Calculations on an ultrathin sheet of ordered MoS₁.₅Te₀.₅ in C2/m, no. 12 (layer count 2) with rVV10 yield a calculated lowest direct bandgap of 1.253 eV.

With HISS+SOC, we obtain for a (112̄0) slab of Cd₂HgO₃ in R3̄m, no. 166 (5.1 Å thin film) a calculated lowest direct bandgap of 2.710 eV.

Calculations on a (100) slab of Ga₂In₂S₃Se₃ in C2, no. 5 (4.8 Å thin film) with HSE06 yield a calculated lowest direct bandgap of 1.601 eV.

Calculations on Bi₂Mg₂Sr in C2/m, no. 12 with HSE06 yield a calculated lowest direct bandgap of 0.540 eV.

Calculations on CdSiPAs in Cc with PBEsol+D3 yield a calculated lowest direct bandgap of 1.215 eV.

With HSE06, we obtain for B₃GaN₃P in P3m1, no. 156 a calculated lowest direct bandgap of 1.658 eV and a harmonic average of the effective mass of holes over crystal directions of 0.344 m0.

Calculations on a (010) slab of AuKSe in Cmcm, no. 63 (4.1 Å thin film) with PBEsol yield a calculated lowest direct bandgap of 2.066 eV.

Calculations on a (101̄0) slab of KRhTe₂ in P3̄m1, no. 164 (14.1 Å thin film) with r²SCAN+D3(BJ) yield a calculated lowest direct bandgap of 0.579 eV.

With HSE06, we obtain for a (112̄0) slab of KRhSe₂ in R3m, no. 160 (9.6 Å thin film) a calculated lowest direct bandgap of 1.017 eV.

Calculations on a sheet of As2O3 in C2 (4 layers) with r²SCAN+D3(BJ) yield a calculated lowest direct bandgap of 4.303 eV. As measured, bulk As2O3 (monoclinic, P21/c) has a band gap of 4.0 eV.

With HSE06, we obtain for a (010) slab of NiYb in Pnma, no. 62 (5.8 Å thin film) a calculated lowest direct bandgap of 0.236 eV.

Calculations on the (100) surface of Si2GeSn in Ama2 (8.0 Å film, hydrogen-capped) with HSE06 yield a calculated lowest direct bandgap of 1.592 eV.